DFT results

formula; case; method; remark; result
niobium-doped 2H-MoSe2 (P63/mmc) at a doping level of 3.2×10²⁰ atoms/cm³ (2% Mo-site substitution); bulk layered crystal, periodic array of neutral dopants, at the undoped r2SCAN+rVV10 lattice, no spin-orbit coupling; r2SCAN on r2SCAN+rVV10 geometries; the same calculation in HSE06 missed its lab check; "optical effective mass along c of the undoped host in the rigid-band approximation at the same hole concentration 1.24 m_0; optical effective mass in the plane normal to c of the pure host with the Fermi level rigidly shifted to give the same hole density 0.864 m_0"
Cl-doped amorphous In-Zn-O (one Cl_O, In:Zn = 1:5); at an O site originally bonded to Zn at 2.00 Å, Zn at 2.11 Å, In at 2.15 Å, In at 2.21 Å, Fermi level at the conduction band minimum, against ½Cl2 and ½O2; HSE06; "a learned potential made the glass; not checked against measurements; one site in one model"; defect formation energy, q = +1 1.10 eV